We ran the study of a defect (r²SCAN+rVV10, against HSE06's band edges) on interstitial H in NaLaSiSe4 (P21) and found that its defect's formation energy in mid-gap, under the growth that favours it is 1.80 eV and its formation energy of interstitial H⁺ at the valence-band top is 0.28 eV. We ran the study of a defect (r²SCAN+rVV10, against HSE06's band edges) on an antimony substitutional on tellurium in K2MgTe2 (Ibam) and found that its defect's formation energy in mid-gap, under the growth that favours it is 0.92 eV. We ran the study of a defect (r²SCAN+rVV10, against HSE06's band edges) on a phosphorus substitutional on sulfur in Zn2Ga2S5 (C2) and found that its defect's formation energy in mid-gap, under the growth that favours it is 0.52 eV. When a lithium substitutional on beryllium in ZnBeSe2 (I-42d) is calculated with the study of a defect (r²SCAN+rVV10, against HSE06's band edges, with one trapped carrier's self-interaction removed), the defect's formation energy in mid-gap, under the growth that favours it is -0.24 eV.